Within LAK on r²SCAN geometries, an In atom (bonded to 5 O; 3.97 Å from the defect) at an O vacancy (charge 0; the missing O was bonded to 4 In; nearest metals In at 1.8 Å, In at 1.9 Å, In at 2.2 Å, In at 2.9 Å and In at 3.5 Å) in In2O3 in the amorphous phase (remark: such values missed their lab check, which had only other elements; a learned potential made the glass; it may ionize in a larger cell; the sign means little, as η is near 1) is found to have a quadrupole coupling C_Q of ¹¹⁵In of 112 MHz.

Within HSE06 on r²SCAN geometries, an In atom (bonded to 5 O; 2.97 Å from the defect) at an O vacancy holding one H (charge -1; as H on metal; the missing O was bonded to 3 In; nearest metals In at 1.7 Å, In at 2.3 Å, In at 2.5 Å, In at 3.0 Å and In at 3.0 Å) in amorphous ternary oxide containing indium and zinc in a mole ratio of 2 to 1 (remark: such values missed their lab check, which had only other elements; a learned potential made the glass; the structure isn't a minimum in HSE06; it may ionize in a larger cell; metals trap two of the electrons, and in HSE06 such forms are almost never as stable as charge +1) is found to have a quadrupole coupling C_Q of ¹¹⁵In of 134 MHz.